Q: What does r2SCAN+rVV10 give for rhombohedral Hf₇N₈ in R3̄m (spin-restricted)?
A: The calculated density is 12.81 g/cm3, the E_coh is 7.58 eV per atom and the density of states at the Fermi level is 0.083 per eV per atom.

Q: What does r²SCAN give for orthorhombic NbCuAg in Cmme?
A: The calculated density is 9.29 g/cm3, the energy relative to competing phases is 78 meV/atom, the E_coh is 4.32 eV per atom and the density of states at the Fermi level is 0.44 per eV per atom.

Q: What does r2SCAN+U give for monoclinic NaNd₂FeO₆ in P2₁/c?
A: The calculated density is 6.31 g/cm3 and the energy relative to competing phases is 13 meV/atom.

Q: What does r2SCAN+rVV10 give for Cs2UO4 in I4/mmm?
A: The calculated density is 6.65 g/cm3, the energy relative to competing phases is -107 meV/atom and the E_coh is 5.59 eV per atom.
Measurements on it find a density of 6.6 g/cm³ (tetragonal, 298 K).

Q: What does r²SCAN give for hexagonal HoScRe₃Os in P6₃mc?
A: The calculated density is 15.11 g/cm3, the energy relative to competing phases is 10 meV/atom and the density of states at the Fermi level is 0.89 per eV per atom.

Task: estimate the r²SCAN result for tetragonal SrZr₄Tc₃Bi in P4/nmm.
Answer: calculated density 7.81 g/cm3, energy relative to competing phases -15 meV/atom, E_coh 5.61 eV per atom and density of states at the Fermi level 0.60 per eV per atom

Task: estimate the r²SCAN result for monoclinic MnRhB₂ in P2₁/c.
Answer: calculated density 8.02 g/cm3, energy relative to competing phases 101 meV/atom, E_coh 5.61 eV per atom and density of states at the Fermi level 0.45 per eV per atom

Task: estimate the r²SCAN result for cubic Ta₈C₇ in Fm3̄m.
Answer: calculated density 14.53 g/cm3, energy relative to competing phases 32 meV/atom, E_coh 8.43 eV per atom and density of states at the Fermi level 0.34 per eV per atom

Q: What does r2SCAN+rVV10 give for orthorhombic In₄S₃ in Pnnm?
A: The calculated density is 5.20 g/cm3 and the E_coh is 3.40 eV per atom.

Task: estimate the r2SCAN+rVV10 result for orthorhombic SrSnO3 in Pnma.
Answer: calculated density 6.42 g/cm3, energy relative to competing phases -51 meV/atom and E_coh 5.32 eV per atom
When SrSnO3 (Pnma) is measured, the density is 6.56 g/cm³ (orthorhombic, powder, X-ray density).

Q: What does r²SCAN give for CuCo2PdTe6 in P-31m?
A: The calculated density is 7.96 g/cm3, the energy relative to competing phases is 44 meV/atom, the E_coh is 3.28 eV per atom and the density of states at the Fermi level is 0.34 per eV per atom.

Q: What does r²SCAN give for rhombohedral BaHgO₂ in R3̄m?
A: The calculated density is 6.44 g/cm3, the energy relative to competing phases is -171 meV/atom and the E_coh is 3.82 eV per atom.

Q: What does optB86b-vdW give for triclinic Ru₁₁TcO₄₇Br in P1?
A: The calculated density is 3.46 g/cm3 and the energy relative to competing phases is 31 meV/atom.

Q: What does r²SCAN give for monoclinic MnAlSi in C2/c?
A: The calculated density is 5.13 g/cm3, the energy relative to competing phases is 122 meV/atom and the E_coh is 4.03 eV per atom.

Q: What does r2SCAN+rVV10 give for triclinic La₆Si₂O₃N₆ in P1̄?
A: The calculated density is 6.62 g/cm3, the energy relative to competing phases is 60 meV/atom and the E_coh is 6.42 eV per atom.

Q: What does r2SCAN+rVV10 give for CuSn2S4 in P4332?
A: The calculated density is 4.82 g/cm3, the energy relative to competing phases is 37 meV/atom and the E_coh is 3.79 eV per atom.

Q: What does r²SCAN give for hexagonal Zr₂Nb₃N₆ in P6₃/mcm?
A: The calculated density is 6.98 g/cm3, the energy relative to competing phases is -52 meV/atom, the E_coh is 6.97 eV per atom and the density of states at the Fermi level is 0.20 per eV per atom.

Q: What does r²SCAN give for NaLiBa2B12Se2 in C2/m?
A: The calculated density is 3.65 g/cm3, the energy relative to competing phases is 81 meV/atom and the E_coh is 5.39 eV per atom.

Q: What does r²SCAN give for tetragonal CsFe₆Co₁₄Ga₁₀ in P4̄m2?
A: The calculated density is 7.76 g/cm3, the energy relative to competing phases is 51 meV/atom, the E_coh is 4.17 eV per atom and the density of states at the Fermi level is 0.33 per eV per atom.

Q: What does r²SCAN give for Ta3B2C2 in P63/mmc?
A: The calculated density is 13.63 g/cm3, the energy relative to competing phases is 34 meV/atom, the E_coh is 8.04 eV per atom and the density of states at the Fermi level is 0.42 per eV per atom.

Task: estimate the r2SCAN+rVV10 result for tetragonal Sc₄AsS₃ in I4/mmm.
Answer: calculated density 3.99 g/cm3, energy relative to competing phases 9 meV/atom, E_coh 5.67 eV per atom and density of states at the Fermi level 0.44 per eV per atom

Task: estimate the r2SCAN+U result for orthorhombic MnO(PO₄) in Pnma.
Answer: calculated density 3.58 g/cm3 and energy relative to competing phases 165 meV/atom

Task: estimate the optB86b-vdW result for rhombohedral CuBeTe₂ in R3m.
Answer: calculated density 5.75 g/cm3, energy relative to competing phases 47 meV/atom and density of states at the Fermi level 0.43 per eV per atom

Task: estimate the r2SCAN+rVV10 result for orthorhombic CdBi₂ in Pnnm.
Answer: calculated density 9.63 g/cm3, energy relative to competing phases 77 meV/atom, E_coh 2.06 eV per atom and density of states at the Fermi level 0.47 per eV per atom

Q: What does r²SCAN give for TiAg in P-3m1?
A: The calculated density is 7.44 g/cm3, the energy relative to competing phases is 118 meV/atom, the E_coh is 3.71 eV per atom and the density of states at the Fermi level is 0.70 per eV per atom.

Q: What does r²SCAN give for calcite-type scandium borate?
A: The calculated density is 3.44 g/cm3, the energy relative to competing phases is -18 meV/atom and the E_coh is 7.02 eV per atom.
As measured, it has a density of 3.47 g/cm³ (calcite, X-ray).

Q: What does r²SCAN give for In4Se5S in I-4m2?
A: The calculated density is 5.38 g/cm3, the energy relative to competing phases is 16 meV/atom and the E_coh is 3.21 eV per atom.

Q: What does r²SCAN give for hexagonal Zr₆NiSb₂ in P6̄2m?
A: The calculated density is 7.34 g/cm3, the energy relative to competing phases is -46 meV/atom, the E_coh is 5.53 eV per atom and the density of states at the Fermi level is 0.73 per eV per atom.

Task: estimate the r2SCAN+rVV10 result for tetragonal MgBe₃Te₄ in I4̄2m.
Answer: calculated density 4.68 g/cm3, energy relative to competing phases 49 meV/atom and E_coh 3.49 eV per atom

Task: estimate the r2SCAN+rVV10 result for CdZnBeSe3 in C2221.
Answer: calculated density 5.29 g/cm3, energy relative to competing phases 22 meV/atom and E_coh 3.30 eV per atom

Q: What does GGA-PBEsol give for BiNbO4 in Pnna?
A: The calculated density is 7.33 g/cm3 and the energy relative to competing phases is 6 meV/atom.
When BiNbO4 (phase not stated) is measured, the density is 7.297 g/cm³ (from XRD lattice parameters).

Q: What does r2SCAN+rVV10 give for hexagonal NaTaTe₂ in P6₃/mmc?
A: The calculated density is 7.67 g/cm3, the energy relative to competing phases is 66 meV/atom and the E_coh is 4.23 eV per atom.